## Rh(111)–LaInO$_3$(001) interface
r2SCAN+rVV10 with HSE06 band edges results
Schottky barrier Φ$_n$: 1.92 eV

## cubic Rh(110) on a tetragonal TbPO$_4$(100) substrate
r2SCAN+rVV10 results
shortest nearest-neighbor distance across the interface: 2.07 Å
interfacial dipole energy: -0.03 eV

## V$_3$Ir contact on InAs(110)
r2SCAN meta-GGA results
interfacial energy: 1.18 J/m²

## orthorhombic SrCO$_3$(100) on an orthorhombic SrCaSi(001) substrate
r2SCAN+rVV10 results
W$_{sep}$: 1.14 J/m²
shortest nearest-neighbor distance across the interface: 2.40 Å
interfacial dipole energy: 0.07 eV

## ZnTe/Hg0.1875Zn0.8125Te on ZnTe(001)
HSE06 + spin-orbit coupling results
conduction band discontinuity ΔE$_c$ (positive if higher in Hg$_{0.1875}$Zn$_{0.8125}$Te): -0.393 eV
valence band discontinuity ΔE$_v$ (positive if higher in ZnTe): -0.149 eV
calculated energy gap of ZnTe: 1.989 eV
calculated energy gap of Hg$_{0.1875}$Zn$_{0.8125}$Te: 1.446 eV

## cubic AlAs(110) on top of cubic CeO$_2$(110)
r2SCAN+rVV10 with HSE06 band edges results
valence band discontinuity ΔE$_v$ (positive if higher in AlAs): 2.60 eV
conduction band discontinuity ΔE$_c$ (positive if higher in AlAs): 1.10 eV

## Mo(110)–BaO-terminated BaZrO$_3$(001) interface
r2SCAN+rVV10 results
remark: the interface didn't stay intact
interlayer distance at the interface: 2.45 Å

## ZnS$_{0.875}$Te$_{0.125}$/Hg$_{0.1875}$Cd$_{0.5}$Mg$_{0.3125}$S interface on GaAs(001)
HSE06 + spin-orbit coupling results
conduction band discontinuity ΔE$_c$ (positive if higher in Hg$_{0.1875}$Cd$_{0.5}$Mg$_{0.3125}$S): -0.829 eV
valence band discontinuity ΔE$_v$ (positive if higher in ZnS$_{0.875}$Te$_{0.125}$): 0.666 eV
calculated energy gap of ZnS$_{0.875}$Te$_{0.125}$: 2.439 eV
calculated energy gap of Hg$_{0.1875}$Cd$_{0.5}$Mg$_{0.3125}$S: 2.276 eV

## crystalline Hf$_3$ScN$_4$/a-HfO$_2$
r2SCAN with HSE06 band edges results
remark: a learned potential made the glass; doubtful
Schottky barrier Φ$_p$: 4.57 eV

## Fm-3m LaSe(100) on P-3m1 Ge2Sb2Te5(0001)
r2SCAN+rVV10 with HSE06 band edges results
remark: this method failed a lab check: a barrier's change between two metals on one substrate
Schottky barrier Φ$_n$: -0.24 eV
Schottky barrier Φ$_p$: 0.57 eV

## single-layer WSe$_2$ with an a-Ga$_{0.6}$Zr$_{0.4}$O$_{1.46}$N$_{0.16}$ overlayer
dielectric-dependent PBE0 results
remark: a learned potential made the glass; this method failed its lab check
calculated band gap of the dielectric: 4.879 eV

## 4H-SiC with an a-Si$_{0.9}$Al$_{0.1}$N$_{1.3}$ overlayer
r2SCAN with hybrid band edges results
remark: a learned potential made the glass
valence band discontinuity ΔE$_v$ (positive if higher in 4H-SiC): 0.553 eV

## trigonal PtTe$_2$(0001) on a cubic PbS(100) substrate
r2SCAN+rVV10 results
shortest nearest-neighbor distance across the interface: 3.46 Å
interfacial dipole energy: 0.25 eV

## Rh$_2$Sb contact on AlGaN$_2$(000-1)
r2SCAN meta-GGA results
interfacial energy: 2.19 J/m²

## P-3m1 Nd2O2S(0001) on P42/nmc HfO2(100)
r2SCAN+rVV10 with HSE06 band edges results
remark: 4f levels left out
valence band discontinuity ΔE$_v$ (positive if higher in Nd$_2$O$_2$S): 1.08 eV
conduction band discontinuity ΔE$_c$ (positive if higher in Nd$_2$O$_2$S): -1.33 eV

## cubic Bi$_2$Ir$_2$O$_7$(100) on a cubic LaSb(100) substrate
r2SCAN+rVV10 results
W$_{sep}$: 2.14 J/m²
shortest nearest-neighbor distance across the interface: 2.19 Å
contact potential difference (CPD): 1.01 eV